DFT results

At the PBEsol level, InAl2N3 (space group #36) shows a static k value of 10.

According to LDA, Hf4TiSnSi2O16 (space group #115) has a static k value of 21.

According to PBE, RbSrCl3 (space group #63) has a static k value of 7.

At the PBEsol level, zinc-blende AlAs (space group #216) shows a static k value of 12. In the lab, it shows a static permittivity of 10.06 (zincblende).

According to r2SCAN, HfGeO4 (space group #65) has a static k value of 20.

According to PBEsol, Mg4SnGeSi2N8 (space group P1) has a static k value of 9.

According to PBE, ordered Ge0.25Si0.75O2 (space group #71) has a static k value of 13.

According to PBEsol, HfSnO4 (space group Pmmm) has a static k value of 18.

According to PBE+D3(BJ), Mg2ZnCdCl8 (space group #2) has a static k value of 7.

At the PBE level, Ba2ScTaO6 (space group #38) shows a static k value of 37.

According to PBE, GaInO3 (space group #161) has a static k value of 16.

According to PBEsol, Zn2SnGeO6 (space group C2/m) has a static k value of 13.